DFT results

| compound | symmetry | system | theory | remark | result |
|---|---|---|---|---|---|
| hafnon (HfSiO4) | - | F_{O}–Vac_{O} center, charge -1, Cs symmetry, atom: the defect's F, with 2 Hf, 1 O and 1 Si as neighbours | HSE06 at r2SCAN's lattice | - | single-atom (Einstein) wavenumber (stiffest axis, with all other atoms held) 443 cm-1 |
| zinc-blende GaAs | F-43m | Mg_{Ga}–N_{As} center, charge -1, C3v symmetry, atom: the defect's N, with 3 Ga and 1 Mg as neighbours | r²SCAN | - | single-atom (Einstein) wavenumber (stiffest axis, with all other atoms held) 474 cm-1; single-atom (Einstein) wavenumber (middle axis, with all other atoms held) 474 cm-1; single-atom (Einstein) wavenumber (softest axis, with all other atoms held) 450 cm-1 |
| 4H-SiC | P63mc | B on Si's site next to S on C's site, 4H polytype, charge 0, C3v symmetry, atom: the defect's B, with 3 C and 1 S as neighbours | RPBE at r2SCAN's lattice | - | single-atom (Einstein) wavenumber (stiffest axis, with all other atoms held) 693 cm-1 |
| baddeleyite (ZrO2) | - | N_{O}–N_{O} center, charge +2, at a 3-fold site of O, C1 symmetry, atom: one of the defect's two N, with 1 N and 3 Zr as neighbours | r²SCAN | the ground state's spin is unsure | single-atom (Einstein) wavenumber (stiffest axis, with all other atoms held) 1050 cm-1; single-atom (Einstein) wavenumber (middle axis, with all other atoms held) 472 cm-1; single-atom (Einstein) wavenumber (softest axis, with all other atoms held) 404 cm-1 |
| wurtzite AlN | - | O_{N}–Vac_{Al} center, charge -1, C1 but nearly Cs symmetry, atom: the defect's O, with 3 Al as neighbours | r²SCAN | - | single-atom (Einstein) wavenumber (stiffest axis, with all other atoms held) 622 cm-1; single-atom (Einstein) wavenumber (middle axis, with all other atoms held) 593 cm-1; single-atom (Einstein) wavenumber (softest axis, with all other atoms held) 374 cm-1 |
| h-BN | - | O_{N}–O_{N} center, at the measured lattice, charge 0, C1 symmetry, atom: the defect's O with the longer distance to its nearest B, with 2 B as neighbours | PBEsol | - | single-atom (Einstein) wavenumber (stiffest axis, with all other atoms held) 940 cm-1 |
| hexagonal La2O3 | - | Si_{La}, charge +1, nearly C3v symmetry, atom: the defect's Si, with 4 O as neighbours | r²SCAN | - | single-atom (Einstein) wavenumber (stiffest axis, with all other atoms held) 648 cm-1; single-atom (Einstein) wavenumber (middle axis, with all other atoms held) 644 cm-1; single-atom (Einstein) wavenumber (softest axis, with all other atoms held) 574 cm-1 |
| diamond cubic Si | - | S_{Si}–Se_{Si} center, charge +2, C3v symmetry, atom: the defect's S, with 3 Si as neighbours | r²SCAN | - | single-atom (Einstein) wavenumber (stiffest axis, with all other atoms held) 305 cm-1; single-atom (Einstein) wavenumber (middle axis, with all other atoms held) 302 cm-1; single-atom (Einstein) wavenumber (softest axis, with all other atoms held) 192 cm-1; single-atom (Einstein) wavenumber (stiffest axis, with all other atoms held, 64-site cell, one k-point) 310 cm-1 |
| 2H-MoS2 | P6_3/mmc | C_{S}–Vac_{S} center, 2H polytype, at the measured lattice, charge 0, C3v symmetry, atom: the defect's C, with 3 Mo as neighbours | r²SCAN | - | single-atom (Einstein) wavenumber (stiffest axis, with all other atoms held) 716 cm-1; single-atom (Einstein) wavenumber (middle axis, with all other atoms held) 711 cm-1; single-atom (Einstein) wavenumber (softest axis, with all other atoms held) 478 cm-1 |
| cubic Y2O3 | - | Al_{Y}–Ca_{Y} center, charge -1, C1 symmetry, atom: the defect's Al, with 4 O as neighbours | PBEsol at r2SCAN's lattice | - | single-atom (Einstein) wavenumber (stiffest axis, with all other atoms held) 422 cm-1 |
| MgO | Fm-3m | B_{Mg}–F_{O} center, charge +2, Cs symmetry, atom: the defect's B, with 3 O and 3 Mg as neighbours | r²SCAN | - | single-atom (Einstein) wavenumber (stiffest axis, with all other atoms held) 1026 cm-1; single-atom (Einstein) wavenumber (middle axis, with all other atoms held) 1003 cm-1; single-atom (Einstein) wavenumber (softest axis, with all other atoms held) 657 cm-1 |
| diamond-cubic Ge | Fd-3m | Bi_{Ge}–C_{Ge} center, at the measured lattice, charge 0, C3v symmetry, atom: the defect's C, with 3 Ge and 1 Bi as neighbours | r²SCAN | the cell may be too small | single-atom (Einstein) wavenumber (stiffest axis, with all other atoms held) 536 cm-1; single-atom (Einstein) wavenumber (middle axis, with all other atoms held) 535 cm-1; single-atom (Einstein) wavenumber (softest axis, with all other atoms held) 297 cm-1 |